## P6/mmm ThNi2(0001) on P4/nmm LaOF(101)
r²SCAN+rVV10 results
smallest cross-interface atomic separation: 1.88 Å
interfacial dipole: 1.29 eV

## Cmcm TaB(010) on F-43m CdS(110)
r²SCAN+rVV10 results
smallest cross-interface atomic separation: 2.34 Å
interfacial dipole: -0.47 eV

## SrGd2O4(001) on Sr3SiO5(110)
r²SCAN+rVV10 with HSE06 band edges results
remark: 4f levels left out
VBO (SrGd2O4 − Sr3SiO5): -0.47 eV
CBO (SrGd2O4 − Sr3SiO5): -0.99 eV

## AuAl2(111)/ML ZrS3
r²SCAN+rVV10 results
remark: the sheet didn't stay whole
unrelaxed work of separation W_sep: 2.152 J/m²
interfacial spacing: 2.149 Å
contact work function: 4.396 eV
VL shift on addition of the two-dimensional layer: 0.610 eV

## Pmn21 Cu2HgSiS4(010) on Fm-3m PbS(111)
r²SCAN+rVV10 results
work of interfacial separation: 0.24 J/m²
smallest cross-interface atomic separation: 3.18 Å
interfacial dipole: 0.35 eV

## AlAs(111)A on GaAs(111)B, coincidence cell 3
r²SCAN+rVV10 results
work of separation (WoS): 2.59 J/m²
min. cross-interface atomic distance: 2.45 Å
interfacial dipole: -0.47 eV

## crystalline TaZrN2 on a ZrO2 substrate, with 2 O/nm² at the interface
r2SCAN results
remark: a learned potential made the glass
vacuum work function of the separated metal slab: 4.814 eV
unrelaxed work of separation: 4.392 J/m²

## Im-3m Cs(110) on P63/mmc MnTe(10-10)
r²SCAN+rVV10 with HSE06 band edges results
remark: this method failed a lab check: a barrier's change between two metals on one substrate
Schottky barrier to the conduction band: 0.26 eV
Schottky barrier to the valence band: 0.80 eV

## AgRe on a HfO2 substrate
r²SCAN with HSE06 band edges results
remark: a learned potential made the glass; doubtful
Schottky barrier to the valence band: 3.976 eV

## Pb(111)–PtCoO2(01−12) interface
r²SCAN+rVV10 results
remark: this method failed its lab check
work of separation (WoS): 1.30 J/m²
W_ad (capped at 2γ_metal): 0.93 J/m²
Young–Dupré contact angle: 0 degrees

## Nb2Se3(10-1) on hexagonal CdS(10-10)
r²SCAN+rVV10 results
remark: this method failed a lab check: work of separation
work of interfacial separation: 0.37 J/m²

## BaTiO3/K0.5Ag0.5NbO3 on SrTiO3(001)
a dielectric-dependent hybrid+SOC results
VBO (BaTiO3 − K0.5Ag0.5NbO3): -0.112 eV
theoretical energy gap of BaTiO3: 3.203 eV
theoretical energy gap of K0.5Ag0.5NbO3: 2.588 eV

## Hf5Si3 on Ga2AsP(001)
r2SCAN results
interface energy E_int: 0.44 J/m²

## R-3m PtCoO2(01-12) on P4mm BaTiO3(110)
r²SCAN+rVV10 with HSE06 band edges results
remark: this method failed a lab check: a barrier's change between two metals on one substrate
Schottky barrier to the conduction band: 0.20 eV
Schottky barrier to the valence band: 3.09 eV

## crystalline Pt3Nb on a HfO2 substrate
r2SCAN results
remark: a learned potential made the glass
vacuum work function of the separated metal slab: 4.680 eV
unrelaxed work of separation: 3.046 J/m²

## ML WS2–Si0.6Hf0.4O1.45N0.36 interface
dielectric-dependent PBE0 results
remark: a learned potential made the glass; this method failed its lab check
theoretical gate dielectric bandgap: 6.303 eV

## PdCu3 contact on AlN(0001)
r²SCAN with HSE06 band edges results
remark: this method failed its lab check
Schottky barrier to the conduction band: 2.64 eV
Schottky barrier to the valence band: 2.97 eV

## ZnTe/CdSSe (Se fraction 0.8125) heterojunction on a (001) ZnTe substrate
HSE06+SOC results
CBO (CdS0.1875Se0.8125 − ZnTe): -1.357 eV
VBO (ZnTe − CdS0.1875Se0.8125): 0.843 eV
theoretical energy gap of ZnTe: 1.989 eV
theoretical energy gap of CdS0.1875Se0.8125: 1.474 eV

## Ca contact on InGaAs2(110)
r2SCAN results
interface energy E_int: -3.30 J/m²

## Ti5Sn3 contact on Ge(111)
r2SCAN results
interface energy E_int: 0.28 J/m²

## ScAl3(100) on NaRhO2(10-14)
r²SCAN+rVV10 results
smallest cross-interface atomic separation: 1.85 Å
interfacial dipole: 0.35 eV

## PdAs2(111) on Cu(111)
r²SCAN+rVV10 results
work of interfacial separation: 2.42 J/m²
smallest cross-interface atomic separation: 2.33 Å
work function of PdAs2 minus that of Cu: -0.01 eV

## BeO(11-20) on Ag(100)
r²SCAN+rVV10 results
remark: this method missed its lab check
out-of-plane ε_∞ of the film: 2.95

## P63/mmc Mo2GaC(0001) on I41/a CaMoO4(101)
r²SCAN+rVV10 results
smallest cross-interface atomic separation: 2.01 Å
interfacial dipole: 2.08 eV